Calculated properties

formula, case, method, remark, Fermi level above the amorphous InGaZn4O7 VBM at which charge states +1 and 0 have equal formation energy [eV]
a Zn vacancy near the interface of amorphous HfO2 on amorphous InGaZn4O7, 2.2 Å into the amorphous InGaZn4O7 from interface 1, HISS, one site in one model; a metastable level in HSE06; the glass itself may hold the carrier; the defect moves or rebonds away from this site; includes a wider rearrangement of the stack; the same calculation in HSE06 missed its lab check, 2.42